{"formula": "Ag2HfS3", "sg": "Cmce", "xc": "r²SCAN", "density [g/cm³]": 6.68, "energy above competing phases [meV/atom]": 7, "cohesive energy [eV/atom]": 4.45}